Calculated properties

Compound	Space group	System	Method	IP [eV]
monoclinic titanium triselenide (TiSe3)	P21/m, #11	(001) face	r2SCAN+rVV10	5.1